When MnP2FeO6 in R3, rhombohedral ((0001) biaxial strain, ε = -1.5%) is calculated with MACE-MPA-0 (machine-learned potential) (remark: doubtful: it relaxed to a cell whose proportions differ from the given one's by over 8%), the total energy per atom referenced to zero strain is 1.714 meV atom⁻¹ and the mean in-plane normal stress in the tension-positive convention is -0.810 GPa.